Simulation summary

PBEsol gives CoNi3Fe3Mn [Pmm2] (at a pressure of 9 GPa) a magnetic moment of 1.6 μB/atom.
MACE-MPA-0 (machine-learned potential) gives Sc2MgC2 [P-6m2] ((0001)-plane biaxial strain: -1%) a lowest ω_opt(Γ) (< 0 if imaginary) of 50.07 cm⁻¹.
LAK predicts that BBr3 [P6_3/m] has a computed electronic band gap of 0.3 eV.
PBE gives NbBiPb2O6 [P4/mmm] an E_f of -1.4 eV/atom.
PBEsol gives In2Sc2YN5 [R3m] ((0001)-plane biaxial strain: -1%) a (0001) out-of-plane strain of 0.573 %.
PBEsol gives In2B2AsSb3 [Pmm2] an E_f of 0.4 eV/atom.
SCAN gives PtCu2 [Immm] a mean density of states in a window of roughly ±0.2 eV centred on E_F of 0.399 states/eV per atom and a ⟨v_F⟩ of 6.613 10⁵ m/s.
optB88-vdW gives Cd3SSe2 [I-4m2] a direction-averaged hole mass m_h (harmonic mean) of 0.193 m₀.
PBEsol gives In5P3As2 [R3m] (at a pressure of 3 GPa) a lattice constant a of 4.152 angstrom, a unit-cell parameter c of 50.88 angstrom, a ρ_calc of 5.357 g cm⁻³, a mean nearest-neighbor separation of 2.526 angstrom, a shortest As nearest-neighbour distance of 2.569 angstrom and a largest As–ligand distance in the first coordination shell of 2.591 angstrom.
SevenNet-0 (machine-learned potential) gives Fe3SO6 [R3] an average volume per atom of 13 A^3/atom.
PBEsol gives α-Ga4GeO8 [C2/m] ((010)-plane biaxial strain: +2%) an effective mass of electrons of 0.25 m₀.
PBE gives AlB5P6 [P-62m] (at a pressure of 6 GPa) (remark: doubtful) a mean density of states in a window of roughly ±0.4 eV centred on E_F of 0.117 states/eV per atom.
r2SCAN gives SnSbBr [P3m1] (remark: doubtful) a mean density of states in a window of roughly ±0.2 eV centred on E_F of 0.173 states/eV per atom.
PBE gives CuCrHfSe4 [P2/m] (+2% uniaxial strain along [001]) a magnetic moment of 0.4 μB/atom.
HSE06@PBE gives AlB5N3Sb3 [C2] a computed E_g^dir of 1.463 eV.
PBE+D3(BJ) predicts that Mo4S5Se3 [Pm] (+0.8% biaxial strain in the (001) plane) (remark: doubtful) has an effective mass of electrons of 0.58 m₀.
r2SCAN gives ZrHf3O8 [P-43m] a direction-averaged hole mass m_h (harmonic mean) of 1.259 m₀.
r2SCAN gives Ta2Br [C2/m] an average volume per atom of 19 A^3/atom.
PBEsol gives ZrHfSc4Ba2O12 [Pm] (at a pressure of 16 GPa) an average volume per atom of 12 A^3/atom.
r2SCAN gives CoRu2Mn [Imm2] a magnetic moment of 1.4 μB/atom.
MACE-MPA-0 (machine-learned potential) gives Ga2InLuO6 [Cm] a G_VRH of 55.99 GPa, a Hill-averaged Young's modulus of 145.6 GPa, a Poisson's ratio (Hill) of 0.301, a longitudinal acoustic velocity (polycrystalline average) of 5.289 km/s, a polycrystalline shear wave velocity of 2.824 km/s and an elastic-constant Debye temperature T_D of 405.5 K.
MACE-MPA-0+D3(BJ) (machine-learned potential) predicts that VAlO4 [Cmmm] has an average volume per atom of 9 A^3/atom.
PBE+U predicts that Ga8MnGd2 [P4/mmm] has a lattice constant a of 4.295 angstrom and a unit-cell parameter c of 11.38 angstrom.
PBE predicts that WLiCsO4 [F-43m] has an E_f of -2.3 eV/atom.